Calculated properties

Task: estimate the r²SCAN+rVV10 result for Ta5Ni [Cmmm].
Answer: density of states within about 0.4 eV of the Fermi level 1.015 states/eV per atom

Task: estimate the GGA-PBEsol result for the (010) PbSn5Te6 surface [C2/m] (20.1 Å thick layer).
Answer: work function 4.39 eV

Q: What does HSE06+D3 give for 12H-CdI2 [P-3m1]?
A: The theoretical band gap is 3.30 eV.
When CdI2 (phase not stated) is measured, the band gap is 3.5 eV.

Q: What does GGA-PBEsol give for CrRu5 [Cm]?
A: The bulk modulus is 335 GPa.

Q: What does GGA-PBEsol give for the (10-10) Zr6RuIn surface [R-3] (9.3 Å thick layer)?
A: The work function is 3.62 eV.

Q: What does r²SCAN give for the (110) TaPtCuZn surface [F-43m] (8.7 Å thick layer)?
A: The mean distance to the nearest neighbour is 2.578 Å, the distance between the film's outermost nuclei is 7.434 Å and the shortest distance between two atoms is 2.506 Å.

Task: estimate the BEEF-vdW result for Na2MnZrSe4 [P2/m] (remark: not the ground state).
Answer: largest spin moment on one atom 4.322 μB

Task: estimate the r²SCAN result for the (100) Zr4NiGe surface [I422] (13.0 Å thick layer).
Answer: surface energy 2.11 J/m2

Task: estimate the GGA-PBEsol result for the (010) HgZn3SSe3 surface [Cm] (8.0 Å thick layer).
Answer: ionization energy 5.66 eV

Q: What does TM give for the (11-20) BaMgCu2 surface [R-3m] (6.8 Å thick layer) (remark: doubtful: it includes the strain energy of another functional's geometry)?
A: The surface energy is 0.87 J/m2.

Q: What does HSE give for the (010) SrSnS2 surface [P21/m] (8.3 Å thick layer)?
A: The theoretical smallest direct gap is 1.972 eV.

Q: What does PET-MAD-S 1.6 (machine-learned potential) give for MgZnCdS2Se [Cc]?
A: The bulk modulus is 60 GPa.

Q: What does r²SCAN+D3(BJ) give for LaSc3I4Br4 [Cm]?
A: The volume is 32.0 Å³/atom.

Task: estimate the SG4 result for P substituting for Sb in Sc2SbBi [P63/mmc] (12.5% P).
Answer: density of states within about 0.4 eV of the Fermi level 0.332 states/eV per atom

Task: estimate the r²SCAN result for a neutral Ge-site vacancy (site 1 of 2) in HfGe2SiO8 [Pm] (48-atom host supercell).
Answer: mean outward shift of the defect site's first shell of neighbours 0.158 Å and largest shift of a host atom 0.273 Å

Task: estimate the DFT-LDA result for BaCaAu2Sb2 [P-3m1].
Answer: theoretical gap between filled and empty levels 0.000 eV

Task: estimate the HISS result for In4TeS3 [Fmm2].
Answer: volume 27.9 Å³/atom

Task: estimate the DFT-LDA result for Sn substituting for Ge in Cu2GeS3 [Cmc21] (1 in 6) (remark: doubtful: it includes the strain energy of another functional's geometry).
Answer: substitution energy 0.27 eV

Q: What does WC give for the (10-10) surface of Rh2NiIn3 [P-3m1] (3.9 Å film) (remark: doubtful)?
A: The density of states within about 0.2 eV of the Fermi level is 0.443 states/eV per atom.

Task: estimate the HSE result for a neutral Ge-site vacancy in Sn3GeSi2 [I-4m2] (relative to the pure elements, supercell of 30 atoms) (remark: doubtful: it includes the strain energy of another functional's geometry).
Answer: defect formation energy 2.47 eV

Task: estimate the MS-PBEl result for Nb6CuP2 [P-62m].
Answer: density of states within about 0.4 eV of the Fermi level 0.741 states/eV per atom

Task: estimate the GGA-PBEsol result for the (100) Sr2HfS4 surface [Pbam] (10.9 Å thick layer).
Answer: electron affinity 3.60 eV

Task: estimate the EAM (force field) result for Co2Pt3Ni [P1].
Answer: volume 12.9 Å³/atom

Task: estimate the GGA-PBEsol result for the (100) IrPt3 surface [P4/nmm] (8.2 Å thick layer).
Answer: surface energy 2.57 J/m2